formula	system	functional	remark	shift in adsorption energy vs. the clean surface (positive if weaker) [eV]
Mo((CH3)3CN) adsorbed on Mo(110) precovered with 10.7 O per nm²	cell cross-section 1.12 nm^2	RPBE//rev-vdW-DF2	the same calculation in rev-vdW-DF2 missed its lab check on clean surfaces; the layer rearranges into a higher form than its reference, and a lower one may exist; a bond is so stretched that an adsorbate may be little more than its pieces; a ligand is bound by another atom than usual; the layer has a lower arrangement that the search missed	1.28
atomic H adsorbed on Ru(0001) precovered with 2.5 (Cp) per nm²	1.59 nm² cell	rev-vdW-DF2	this method missed its lab check on clean surfaces; the clean surface's cell may differ in width	-0.12
Ir(acac)3 adsorbed on Si-precovered Ir(111) (15.5 Si/nm²)	1.61 nm² cell, acac: acetylacetonate	r²SCAN+rVV10//rev-vdW-DF2	the same calculation in rev-vdW-DF2 missed its lab check on clean surfaces; it binds differently on the clean surface	2.27
CoCp adsorbed on Si-terminated CoSi2(111) precovered with 2.0 Co(Cp) per nm²	1.49 nm² cell	optB88-vdW//rev-vdW-DF2	the same calculation in rev-vdW-DF2 missed its lab check on clean surfaces; the clean surface's cell may differ in width	0.39
CH3(ads) on Rh(111) with an initial acetylacetonate coverage of 1.3 per nm²	1.57 nm² cell, acac: acetylacetonate	RPBE//rev-vdW-DF2	the same calculation in rev-vdW-DF2 missed its lab check on clean surfaces; the clean surface's cell may differ in width	0.08
AlH3(N(CH3)3) adsorbed on Al/Ni-terminated NiAl(110) precovered with 3.7 (Cp) per nm²	cell cross-section 1.64 nm^2	r²SCAN+rVV10//rev-vdW-DF2	the same calculation in rev-vdW-DF2 missed its lab check on clean surfaces; the clean surface's cell may differ in width	1.18
Cu(dmap)2 adsorbed on Al-terminated θ-CuAl2(001) precovered with 5.5 CH3 per nm²	1.83 nm² cell, dmap: 1-dimethylamino-2-propoxide	r²SCAN+rVV10//rev-vdW-DF2	the same calculation in rev-vdW-DF2 missed its lab check on clean surfaces; the surface itself rearranges; the layer rearranges into a higher form than its reference, and a lower one may exist; it binds differently on the clean surface	0.82
Al(CH3)3 adsorbed on Al-terminated RuAl(100) precovered with 2.5 acac per nm²	1.61 nm² cell, acac: acetylacetonate	r²SCAN+rVV10//rev-vdW-DF2	the same calculation in rev-vdW-DF2 missed its lab check on clean surfaces; the clean surface's cell may differ in width; it binds differently on the clean surface	-0.01